DFT results

crystal  symmetry  system  experiment  theory  remark  result
CrNbTe2O10  P4  -  -  PBEsol  -  calculated bandgap energy 0.00 eV
gallium selenide (GaSe)  -  2D form  -  HSE06  -  calculated smallest direct gap 2.918 eV
Ag₂CdPb  F4̄3m, #216  -  -  r²SCAN  -  volume per atom 21.7 A^3/atom
LiBiO2  P4mm  -  -  revPBE+D3(BJ)  doubtful: the cell is unstable against strain in DFT  C11 119.7 GPa; C12 128.9 GPa; C13 14.71 GPa; C33 63.95 GPa; C44 9.08 GPa
YAl₃N₄  Pm3̄m, #221  -  -  PET-OMAD-S (machine-learned potential)  -  volume per atom 10.3 A^3/atom
ordered Ge₂.₅Si₀.₅N₄  I4̄, #82  -  -  PBEsol  doubtful  directionally averaged hole effective mass (harmonic mean) 1.415 m0
rock-salt zirconium monosulfide  Fm3̄m, #225  -  -  PET-OMAD-S (machine-learned potential)  -  longitudinal sound velocity v_l (polycrystalline) 5.752 km/s; aggregate shear-wave velocity V_S 2.779 km/s; elastic-constant Debye temperature T_D 360.1 K
TaWS₄  -  2D form  -  PBEsol  without LO-TO splitting  highest-frequency Γ mode without LO–TO splitting 397 1/cm
spinel hafnium(IV) nitride  -  -  Hf3N4 (cubic (c-Hf3N4), I-43d): density 13.06 g/cm³  PBEsol  -  theoretical density 10.84 g cm⁻³; avg. NN distance r_NN 2.099 Å; average Hf-site bond length (first coordination sphere) 2.150 Å
CsH2SbO4  P21  -1.5% biaxial strain in the (001) plane  -  PBE+D3  doubtful  directionally averaged hole effective mass (harmonic mean) 7.736 m0
SnSSe  P63mc  -  -  PET-OMat-S+D3(BJ) (machine-learned potential)  without LO-TO splitting  highest-frequency Γ mode without LO–TO splitting 322 1/cm
Ga2Al2B3As7  I-4m2  -  -  PET-MAD-S 1.6 (machine-learned potential)  -  bulk modulus 87 GPa
Mg6SiSnGe  Imm2  +1.6% biaxial strain in the (010) plane  -  SCAN  -  calculated smallest direct gap 0.391 eV
Fe₃Co₄  R3̄m, #166  -  -  revPBE  doubtful: it includes the strain energy of another functional's geometry  formation enthalpy 0.28 eV/atom
ordered WSe₁.₅Te₀.₅  Pmc2₁, #26  -  -  PBE+D3(BJ)  -  calculated smallest direct gap 0.978 eV
ordered W₀.₅Mo₀.₅SSe  P6̄m2, #187  -  -  r2SCAN+D3(BJ)  doubtful  low-frequency dielectric constant 12.2
In2AlBAs4  Cm  -  -  r²SCAN  -  calculated bandgap energy 0.00 eV
Ga₂Al₂SnO₈  C2/m, #12  biaxial ε_∥ = -1%, (001) plane  -  PBEsol  -  ΔE vs. the undeformed cell 2.352 meV per atom; average in-plane stress (tensile positive) -3.081 GPa
CoPt  Pm3̄m, #221  at the lattice parameters of CoFe  unstrained CoPt (P4/mmm): band gap 0 eV (metallic, no gap)  PBE  -  calculated bandgap energy 0.00 eV
Sr₃HfZrO₇  I4mm, #107  -  -  WC  -  directionally averaged hole effective mass (harmonic mean) 1.354 m0
ordered ScGa₀.₅Al₀.₅O₃  R3, #146  -  -  PBEsol  -  calculated bandgap energy 4.21 eV
Zr₁₀AlSi₆Sn  P3̄1m, #162  -  -  SevenNet-l3i5 (machine-learned potential)  -  volume per atom 18.9 A^3/atom
Sr₂SeSO₂  R3m, #160  -  -  SevenNet-l3i5 (machine-learned potential)  -  C44 16.91 GPa
ordered In₀.₅Ga₀.₅P₀.₅As₀.₅  R3m, #160  [0001] axis strained uniaxially by -0.75%  -  GFN1-xTB (tight binding)  -  ΔE vs. the undeformed cell 0.416 meV per atom; uniaxial tensile stress (negative in compression) -0.723 GPa